Calculated properties

Task: estimate the RPBE on r2SCAN geometries result for substitutional B on the Ti site in amorphous Ti42C17N41 (mean across local environments, one per site) (remark: not checked against measurements; a learned potential made the glass; some hops differ from the host atom's; sites were chosen for an easy hop of the host's atom).
Answer: binding energy to a neighbouring Ti vacancy (positive if they attract) 0.37 eV and activation energy of the vacancy hop relative to Ti's own (barrier difference less binding) 0.40 eV

Task: estimate the r²SCAN result for substitutional Nb on the Ti site in amorphous Ti42C17N41 (mean across local environments, one per site) (remark: not checked against measurements; a learned potential made the glass; sites were chosen for an easy hop of the host's atom).
Answer: binding energy to a neighbouring Ti vacancy (positive if they attract) 0.08 eV, barrier to hop into a neighbouring Ti vacancy 1.84 eV and activation energy of the vacancy hop relative to Ti's own (barrier difference less binding) 0.35 eV

Task: estimate the r²SCAN result for substitutional Re on the Ti site in amorphous Ti42C17N41 (mean across local environments, one per site) (remark: not checked against measurements; a learned potential made the glass; sites were chosen for an easy hop of the host's atom).
Answer: binding energy to a neighbouring Ti vacancy (positive if they attract) 0.11 eV, barrier to hop into a neighbouring Ti vacancy 1.99 eV and activation energy of the vacancy hop relative to Ti's own (barrier difference less binding) 0.48 eV

Q: What does PBEsol on r2SCAN geometries give for substitutional Na on the Ti site in amorphous TiSi (mean across local environments, one per site) (remark: not checked against measurements; a learned potential made the glass; sites were chosen for an easy hop of the host's atom)?
A: The binding energy to a neighbouring Ti vacancy (positive if they attract) is 0.31 eV.

Q: What does r²SCAN give for Pd on Ti's site in amorphous Ti42C17N41 (mean over sites) (remark: not checked against measurements; a learned potential made the glass; some hops differ from the host atom's; sites were chosen for an easy hop of the host's atom)?
A: The binding energy to a neighbouring Ti vacancy (positive if they attract) is -0.05 eV.

Task: estimate the r²SCAN result for substitutional Ta on the Ti site in amorphous Ti42C17N41 (mean across local environments, one per site) (remark: not checked against measurements; a learned potential made the glass; sites were chosen for an easy hop of the host's atom).
Answer: binding energy to a neighbouring Ti vacancy (positive if they attract) 0.12 eV, barrier to hop into a neighbouring Ti vacancy 1.99 eV and activation energy of the vacancy hop relative to Ti's own (barrier difference less binding) 0.46 eV

Q: What does RPBE on r2SCAN geometries give for substitutional Rh on the Ti site in amorphous Ti42C17N41 (mean across local environments, one per site) (remark: not checked against measurements; a learned potential made the glass; sites were chosen for an easy hop of the host's atom)?
A: The binding energy to a neighbouring Ti vacancy (positive if they attract) is -0.01 eV, the barrier to hop into a neighbouring Ti vacancy is 1.00 eV and the activation energy of the vacancy hop relative to Ti's own (barrier difference less binding) is -0.23 eV.

Task: estimate the PBEsol on r2SCAN geometries result for substitutional Ag on the Ti site in amorphous TiN (mean across local environments, one per site) (remark: not checked against measurements; a learned potential made the glass; some hops differ from the host atom's; sites were chosen for an easy hop of the host's atom).
Answer: binding energy to a neighbouring Ti vacancy (positive if they attract) -0.12 eV

Q: What does PBEsol on r2SCAN geometries give for Hf on Ti's site in amorphous TiN (mean over sites) (remark: not checked against measurements; a learned potential made the glass; sites were chosen for an easy hop of the host's atom)?
A: The binding energy to a neighbouring Ti vacancy (positive if they attract) is 0.15 eV, the barrier to hop into a neighbouring Ti vacancy is 1.79 eV and the activation energy of the vacancy hop relative to Ti's own (barrier difference less binding) is 0.25 eV.

Task: estimate the r²SCAN result for Al on Ti's site in amorphous TiSi (mean over sites) (remark: not checked against measurements; a learned potential made the glass; some hops differ from the host atom's; sites were chosen for an easy hop of the host's atom).
Answer: binding energy to a neighbouring Ti vacancy (positive if they attract) -0.09 eV

Task: estimate the PBEsol on r2SCAN geometries result for In on Ti's site in amorphous TiN (mean over sites) (remark: not checked against measurements; a learned potential made the glass; sites were chosen for an easy hop of the host's atom).
Answer: binding energy to a neighbouring Ti vacancy (positive if they attract) 0.20 eV

Q: What does r²SCAN give for substitutional Mo on the Ti site in amorphous Ti38B25N37 (mean across local environments, one per site) (remark: not checked against measurements; a learned potential made the glass; sites were chosen for an easy hop of the host's atom)?
A: The binding energy to a neighbouring Ti vacancy (positive if they attract) is -0.21 eV.

Task: estimate the PBEsol on r2SCAN geometries result for substitutional Pt on the Ti site in amorphous TiN (mean across local environments, one per site) (remark: not checked against measurements; a learned potential made the glass; some hops differ from the host atom's; sites were chosen for an easy hop of the host's atom).
Answer: binding energy to a neighbouring Ti vacancy (positive if they attract) -0.23 eV and activation energy of the vacancy hop relative to Ti's own (barrier difference less binding) -0.78 eV

Task: estimate the PBEsol on r2SCAN geometries result for substitutional Mg on the Ti site in amorphous Ti42Si8N50 (mean across local environments, one per site) (remark: not checked against measurements; a learned potential made the glass; some hops don't start from their lowest state; some hops differ from the host atom's; only 2 sites gave a value; sites were chosen for an easy hop of the host's atom).
Answer: binding energy to a neighbouring Ti vacancy (positive if they attract) 0.05 eV

Task: estimate the PBEsol on r2SCAN geometries result for substitutional Ta on the Ti site in amorphous TiN (mean across local environments, one per site) (remark: not checked against measurements; a learned potential made the glass; sites were chosen for an easy hop of the host's atom).
Answer: binding energy to a neighbouring Ti vacancy (positive if they attract) 0.06 eV, barrier to hop into a neighbouring Ti vacancy 2.10 eV and activation energy of the vacancy hop relative to Ti's own (barrier difference less binding) 0.55 eV

Task: estimate the PBEsol on r2SCAN geometries result for substitutional Rh on the Ti site in amorphous Ti47N33O20 (mean across local environments, one per site) (remark: not checked against measurements; a learned potential made the glass; some hops don't start from their lowest state; sites were chosen for an easy hop of the host's atom).
Answer: binding energy to a neighbouring Ti vacancy (positive if they attract) -0.33 eV, barrier to hop into a neighbouring Ti vacancy 0.75 eV and activation energy of the vacancy hop relative to Ti's own (barrier difference less binding) 0.03 eV